DFT results

- fourth transition state in the aqueous cleavage of the Ge-N bond of GeF3-NH2 (a cluster model of the oxidised surface of a nitride of Ge) by HF, 3 further explicit waters, etchant at 1 mol/L, associative path; at this point: Ge-N breaks and 3 H transfers: ωB97M-V/SMD//B3LYP-D4 WBI of the Ge–N bond to the leaving group 0.09, IAO net charge q(Ge) of the central atom 1.89 e, q$_{IAO}$(leaving N) -0.84 e